First-principles data

TiW2NiGe8 (space group Pm) by LAK => calculated E_g 0.00 eV
hexagonal ordered In0.5Ga0.5Se (space group P63mc), 2D form, 2-layer by PBE+D3(BJ) => calculated E_g (direct) 1.117 eV
C11b AlCr2 (space group I4/mmm) by DFT (PBE) => unit-cell parameter a 2.957 Å, c 8.649 Å; vs experiment: a = 3.001, c = 8.637 Å (MoSi2 type)
ThCr2Si2-type Pd2LaAs2, Cd dopant on a Pd site (Cd_Pd), substitution level 1/10 by r2SCAN+SOC => average DOS within approximately ±0.4 eV of the Fermi level 0.360 states/eV per atom
rhombohedral GeTiSn2O8 (space group R3m) by HSE06 hybrid DFT (remark: doubtful: it includes the strain energy of another functional's geometry) => mixing energy relative to GeTi3O8 and GeSn3O8 in the R3m structure -13.29 meV/atom
zinc-blende GaSb (space group F-43m) by rev-vdW-DF2 (remark: doubtful) => longitudinal acoustic velocity (polycrystalline average) 3.821 km/s, S-wave velocity of the polycrystalline material 2.161 km/s, Debye temperature Θ_D from the average sound velocity 229.8 K; vs experiment: longitudinal speed of sound 4.3 km/s, transverse speed of sound 2.52 km/s, Debye temperature 265 K (bulk value)
rock-salt NaCl (space group Fm-3m), (001) surface, 5.6 Å film by DFT (PBE) => E_vac − E_CBM 1.81 eV; vs experiment: NaCl (rock salt, Fm-3m): electron affinity 0.5 eV (single crystal, from lowering of Na work function at Na colloids in NaCl, photoconductivity versus photoemission threshold)
Ta2W2Mo (space group Fmm2), (010) surface, 4.6 Å film by DFT (PBE) => electron work function 4.69 eV
orthorhombic NiPtV (space group Imm2) by DFT (PBE) => volume 13.1 A^3/atom
eta-Sn4Au (001) (space group Ccce), film thickness 9.8 Å by DFT (PBE) => mean NN distance 2.827 Å, distance between the top and bottom atomic planes of the slab 8.849 Å, shortest interatomic distance 2.769 Å
HgCdSTe (space group P3m1), (11-20) surface, 6.6 Å film by HSE06 hybrid DFT => calculated E_g 2.15 eV
WHfO4, film, in (010) orientation,, ~10 Å thick ({110} of the parent tetragonal lattice) by r2SCAN meta-GGA => average DOS within approximately ±0.2 eV of the Fermi level 0.653 states/eV per atom
alpha′-FeCo by DFT (PBE) => unit-cell parameter a 2.845 Å, density ρ 8.275 g/cm³, mean NN distance 2.464 Å, shortest interatomic distance 2.464 Å; vs experiment: a = 2.85 Å (simple cubic), density 8.23 g/cm³ (wairauite, calculated from X-ray cell)
orthorhombic CoScSi (space group Pnma) by DFT-LDA => ΔH_f -0.96 eV per atom
orthorhombic PtIrGeSi (010) (space group Pmc21), film thickness 12.2 Å by DFT (PBE) (remark: doubtful: it includes the strain energy of another functional's geometry) => surface energy per unit area 1.90 J m⁻²
tetragonal HfTi3CN3 (space group P4/mmm), neutral Hf vacancy (V_Hf), 32-atom supercell, referenced to the pure elements by rVV10 (remark: doubtful: it includes the strain energy of another functional's geometry) => ΔE_f 4.40 eV
InBiSe3, 2D form, biaxially strained in-plane by -0.8% by HSE06+D3(BJ)-ATM (remark: doubtful) => valence band maximum below the vacuum level 6.64 eV
Hf3Zr3Si2O16 (space group F222) by DFT (PBEsol) => volume 10.4 A^3/atom
monoclinic HfSSe (space group P21/m), 2D form, 2-layer by HSE06@PBE => E_vac − E_CBM 4.75 eV
Si3GeO8 (space group P3) by MACE-MPA-0+D3(BJ) (machine-learned potential) => volume 16.2 A^3/atom
B2 TiRu (space group Pm-3m), (110) surface, 10.9 Å film by r2SCAN meta-GGA => average DOS within approximately ±0.2 eV of the Fermi level 0.628 states/eV per atom
NiAg3, (111) film, about 9 Å thick, with Pt for the outermost Ag by r2SCAN meta-GGA => magnetic moment per atom 0.29 μB per atom
monoclinic ordered Ge0.9Sn0.05Si0.05 (space group Cm) by PW91 (remark: doubtful: it includes the strain energy of another functional's geometry) => mixing energy relative to Ge9Si and Ge9Sn in the R3m structure 0.655 meV/atom
GeAs (space group I4mm), (100) surface, 5.6 Å film by DFT (PBE) => electron work function 4.77 eV